We ran PBEsol on rhombohedral NaAuICl (R3m) and found that its crystal density is 4.636 g/cm³, its mean NN distance is 2.479 Å, its lattice constant a is 4.535 Å, its c-axis lattice parameter is 23.06 Å and its average nearest-neighbor distance at the 6-coordinate Na site is 3.008 Å.
We ran r2SCAN on tetragonal Pd3FeZn2 (P4/mmm) and found that its crystal density is 10.09 g/cm³, its mean NN distance is 2.641 Å, its lattice constant a is 2.835 Å, its c-axis lattice parameter is 10.36 Å and its average nearest-neighbor distance at the 14-coordinate Zn site is 2.809 Å.
When orthorhombic AuAsS (Pnma) is calculated with r2SCAN, the crystal density is 7.389 g/cm³, the mean NN distance is 2.307 Å, the lattice constant a is 12.07 Å, the unit-cell edge length b is 3.868 Å, the c-axis lattice parameter is 5.854 Å and the average nearest-neighbor distance at the 4-coordinate Au site is 2.516 Å.
We ran r2SCAN on tetragonal W3Fe5 (P4/mmm) and found that its crystal density is 13.17 g/cm³, its mean NN distance is 2.548 Å, its lattice constant a is 2.992 Å, its c-axis lattice parameter is 11.70 Å and its Fe-site bond distance averaged over the first neighbor shell is 2.712 Å.
When monoclinic In4N3P (Cm) is calculated with r2SCAN, the crystal density is 6.183 g/cm³, the mean NN distance is 2.223 Å, the lattice constant a is 13.62 Å, the unit-cell edge length b is 3.700 Å, the c-axis lattice parameter is 6.393 Å and the lattice parameter β (conventional cell) is 117.5 °.
When tetragonal Ca3Sc2O7 (I4/mmm) is calculated with r2SCAN, the crystal density is 3.291 g/cm³, the mean NN distance is 2.135 Å, the lattice constant a is 4.054 Å, the c-axis lattice parameter is 19.78 Å and the Ca-site bond distance averaged over the first neighbor shell is 2.752 Å.
When orthorhombic NbVCu8 (Cmmm) is calculated with r2SCAN, the crystal density is 8.812 g/cm³, the mean NN distance is 2.531 Å, the lattice constant a is 3.625 Å, the unit-cell edge length b is 18.76 Å, the c-axis lattice parameter is 3.614 Å and the average nearest-neighbor distance at the 12-coordinate Cu site is 2.572 Å.
When RbLiTeO4 (I-4) is calculated with r2SCAN, the crystal density is 3.645 g/cm³, the mean NN distance is 1.993 Å, the lattice constant a is 5.807 Å, the c-axis lattice parameter is 7.673 Å and the average nearest-neighbor distance at the 4-coordinate Te site is 1.820 Å.
We ran r2SCAN on rhombohedral Ba2MgCu (R3m) and found that its crystal density is 3.558 g/cm³, its mean NN distance is 3.149 Å, its lattice constant a is 4.754 Å, its c-axis lattice parameter is 25.93 Å and its average nearest-neighbor distance at the 3-coordinate Mg site is 2.745 Å.
When triclinic CuAgCdGeS3Se (P1) is calculated with HSE06, the crystal density is 4.933 g/cm³, the mean NN distance is 2.345 Å, the lattice constant a is 5.659 Å, the unit-cell edge length b is 5.688 Å, the c-axis lattice parameter is 6.821 Å and the average distance between Ag and its 4 nearest neighbours is 2.568 Å.
When Li2MgBr2Cl2 (Cmmm) is calculated with r2SCAN, the crystal density is 2.966 g/cm³, the mean NN distance is 2.587 Å, the lattice constant a is 7.406 Å, the unit-cell edge length b is 10.86 Å, the c-axis lattice parameter is 3.744 Å and the average distance between Br and its 4 nearest neighbours is 2.680 Å.
We ran PBEsol on tetragonal NdRuSi3 (I4mm) and found that its crystal density is 6.426 g/cm³, its mean NN distance is 2.474 Å, its lattice constant a is 4.144 Å, its c-axis lattice parameter is 9.918 Å and its average nearest-neighbor distance at the 5-coordinate Ru site is 2.337 Å.